First-principles data

Fe5AgPt3Ni (space group Pmm2) / EAM (force field) (remark: doubtful: the cell and its end members may not have kept one structure) / energy of mixing from Fe5Pt4Ni and Fe5Ag4Ni in the Pmmm structure 30.2 meV/atom